{"compound": "bare (100) face of Si with tilted dimers in p(2×2) periodicity", "system": "one impact of a neutral 12 eV H atom, normal incidence, impact parameter 1.79 Å to a topmost Si and 0.84 Å to a second Si 1.4 Å below the top, T = 0 K, at maximum force on the projectile", "method": "r2SCAN+rVV10 on r2SCAN geometries", "remark": "not checked against measurements; one trajectory, not a mean", "E_pot relative to the resting slab plus the isolated projectile [eV]": 2.37}
{"compound": "uncovered Ru(0001) substrate", "system": "one impact of a neutral 5 eV Cl atom, normal incidence, impact parameter 0.77 Å to a topmost Ru and 1.30 Å to a second Ru 2.0 Å below the top, T = 0 K, at maximum force on the projectile", "method": "RPBE on r2SCAN geometries", "remark": "not checked against measurements; one trajectory, not a mean", "E_pot relative to the resting slab plus the isolated projectile [eV]": 2.67}
{"compound": "GaN(0001) at an Cl coverage of 3/4 relative to the outermost Ga atoms", "system": "one impact of a neutral 25 eV Ar atom, at normal incidence, aiming point 0.1 Å from the highest-lying atom (Cl), impact line 0.13 Å from Cl 2.1 Å higher than the top and 0.40 Å from Ga at the top, slab temperature 0 K, at the maximum of the force on the projectile", "method": "RPBE on r2SCAN geometries", "remark": "not checked against measurements; one trajectory, not a mean", "E_pot relative to the resting slab plus the isolated projectile [eV]": 13.51}
{"compound": "β-Si3N4(0001) surface with 6.0 NH2/nm² and 6.0 NH/nm²", "system": "one impact of a neutral 50 eV Ar atom, incident along the normal, on a line that passes 1.55 Å from H 0.1 Å above the top and 0.40 Å from H 0.8 Å below the top, slab at 0 K, at the moment of the greatest force on the projectile", "method": "DFT (r2SCAN)", "remark": "not checked against measurements; one trajectory, not a mean", "E_pot relative to the resting slab plus the isolated projectile [eV]": 15.39}
{"compound": "isolated graphene monolayer", "system": "one impact of a neutral 25 eV Kr atom, incident along the normal, aimed at a point 0.1 Å from the highest C atom, on a line that passes 0.10 Å from C at the top and 1.36 Å from C at the top, slab at 0 K, at the moment of the greatest force on the projectile", "method": "RPBE on r2SCAN geometries", "remark": "not checked against measurements; one trajectory, not a mean", "E_pot relative to the resting slab plus the isolated projectile [eV]": 10.50}
{"compound": "uncovered Cu(111) substrate", "system": "one impact of a neutral 25 eV Cl atom, normal incidence, aimed 0.1 Å from the topmost Cu atom, impact parameters 0.10 Å to top-layer Cu and 1.36 Å to Cu lying 2.1 Å below the top, slab temperature 0 K, at maximum force on the projectile", "method": "DFT (r2SCAN)", "remark": "not checked against measurements; one trajectory, not a mean", "E_pot relative to the resting slab plus the isolated projectile [eV]": 15.81}
{"compound": "single layer of WSe2", "system": "one impact of a neutral 15 eV Ar atom, incident along the normal, aimed at a point 0.1 Å from the highest W atom, on a line that passes 1.84 Å from Se at the top and 1.87 Å from Se at the top, slab at 0 K, at the moment of the greatest force on the projectile", "method": "DFT (r2SCAN)", "remark": "not checked against measurements; one trajectory, not a mean", "E_pot relative to the resting slab plus the isolated projectile [eV]": 11.22}
{"compound": "fluorinated monoclinic HfO2(-111), with 18.3 F per nm²", "system": "one impact of a neutral 75 eV Ar atom, incident along the normal, on a line that passes 1.14 Å from F 1.0 Å above the top and 1.30 Å from Hf 0.5 Å below the top, slab at 0 K, at the moment of the greatest force on the projectile", "method": "RPBE on r2SCAN geometries", "remark": "not checked against measurements; one trajectory, not a mean", "E_pot relative to the resting slab plus the isolated projectile [eV]": 26.55}
{"compound": "(0001) surface of α-quartz SiO2 bearing 9.7 geminal silanols per nm²", "system": "one impact of a neutral 25 eV Ar atom, 0 K slab, normal-incidence trajectory whose line lies 1.53 Å from O at the top and 1.77 Å from H 0.1 Å under the top, taken at the projectile's force maximum", "method": "PBEsol on r2SCAN geometries", "remark": "not checked against measurements; one trajectory, not a mean", "E_pot relative to the resting slab plus the isolated projectile [eV]": 9.62}
{"compound": "uncovered Mo(110) substrate", "system": "one impact of a neutral 50 eV Ar atom, normal incidence, aimed 0.1 Å from the topmost Mo atom, impact parameters 0.10 Å to top-layer Mo and 1.47 Å to Mo lying 2.1 Å below the top, slab temperature 0 K, at maximum force on the projectile", "method": "RPBE on r2SCAN geometries", "remark": "not checked against measurements; one trajectory, not a mean", "E_pot relative to the resting slab plus the isolated projectile [eV]": 36.74}
{"compound": "bare W(110)", "system": "one impact of a neutral 50 eV Ar atom, incident at 75° from the normal, on a line that passes 1.79 Å from W at the top and 1.24 Å from W at the top, slab at 0 K, at the moment of the greatest force on the projectile", "method": "PBEsol on r2SCAN geometries", "remark": "not checked against measurements; one trajectory, not a mean", "E_pot relative to the resting slab plus the isolated projectile [eV]": 2.70}
{"compound": "free monolayer of h-BN", "system": "one impact of a neutral 25 eV Xe atom, incident along the normal, on a line that passes 0.71 Å from B at the top and 0.73 Å from N at the top, slab at 0 K, at the moment of the greatest force on the projectile", "method": "PBEsol on r2SCAN geometries", "remark": "not checked against measurements; one trajectory, not a mean", "E_pot relative to the resting slab plus the isolated projectile [eV]": 7.22}